DFT results

1. ZnCd2Se3 (space group Imm2), Va(Se), site 2b at 0 0.5 0.72: r2SCAN+rVV10 with HSE06 band edges (0/2+) transition level above the valence band 1.04 eV, (0/2+) transition level below the conduction band 0.67 eV
2. Ca3In2Si3O12 (space group Ia-3d): r2SCAN with HSE06 band edges p-type Fermi-level pinning energy relative to the valence band maximum 1.21 eV, n-type doping limit below the CBM 0.87 eV
3. stannite Ag2CdGeSe4 (space group I-42m), Ag on Cd's site, in the growth that favours it most: r2SCAN+rVV10 with HSE06 band edges formation energy with the Fermi level at midgap 0.22 eV
4. IrRhHf2As2 (space group Pm), N(As), site 1b at 0.12 0.5 0.88, in the growth that favours it most: r2SCAN with HSE06 band edges defect formation energy at the valence band maximum (q = 0) 5.97 eV, defect formation energy at the valence band maximum (q = -1) 6.18 eV, defect formation energy at the valence band maximum (q = -2) 6.92 eV
5. Cs3LiTi7O16 (space group P1), Ti on Li's site, in the growth that favours it most: r2SCAN with HSE06 band edges (remark: further charges may be stable) defect formation energy at the valence band maximum (q = +3) -12.03 eV, defect formation energy at the valence band maximum (q = +2) -8.38 eV
6. rock-salt NaH, (100) face, NaH termination above NaH, from the bulk band edges: HSE valence band maximum below the vacuum level 5.00 eV
7. ZnSrPF (space group P4/nmm), self-localized hole: r²SCAN (remark: no self-trapped carrier was found) energy gain of the trapped state over the delocalized state 0.00 eV
8. Ru2Y5 (space group C2/c), dilute Sr impurity: r²SCAN (remark: it replaces Y) solution energy E_sol at solute saturation 0.76 eV, relaxation volume ΔV_rel 6.7 Å³ per solute atom
9. Ta2Ca2O7 (space group C2/m), Ta(Ca): r2SCAN with HSE06 band edges (1−/0) acceptor level above the valence band 5.12 eV, (1−/0) acceptor level below the conduction band 1.13 eV
10. BiTlTe2 (space group R-3m), Tl(i): HSE (0/1+) donor level above the valence band 0.67 eV, (0/1+) donor level below the conduction band 0.00 eV
11. ordered Mg0.5Hg0.5O (space group R-3m), N(O): HSE (0/1+) donor level above the valence band 1.06 eV, (0/1+) donor level below the conduction band 2.15 eV, (1−/0) acceptor level above the valence band 2.41 eV, (1−/0) acceptor level below the conduction band 0.80 eV
12. NiAg2O2 (space group C2/m), (001) face, Ag termination above O: r²SCAN surface energy σ 1.29 J/m²
13. Ac3Si2S8I (space group C2/c), Va(Ac), site 8f at 0.2 0.38 0.68: r2SCAN+rVV10 with HSE06 band edges (remark: further charges may be stable) ZPL energy for electron capture by the -2 charge state 2.34 eV, relaxation energy for electron capture in charge state -2 0.83 eV, mean phonon energy ħω for electron capture at q = -2 35 meV, lower bound on the Huang–Rhys factor S for electron capture in charge state -2 23.5, classical electron capture barrier ΔEb (initial charge -2) 0.70 eV, luminescence peak if a centre of charge -2 captures an electron radiatively 1.52 eV
14. alpha-BaSnP2O8, Sb(Sn): DD-RSH-CAM (1−/1+) transition level above the valence band 5.88 eV, (1−/1+) transition level below the conduction band 2.63 eV
15. TaTiC2 (space group P4/mmm), (001) face, TiC termination above TaC: r²SCAN E_vac − EF 4.01 eV
16. CuLa3O2S3 (space group Pnma), N(S), site 4c at 0.09 0.25 0.43, in the growth that favours it most: r2SCAN with HSE06 band edges formation energy with the Fermi level at midgap 2.32 eV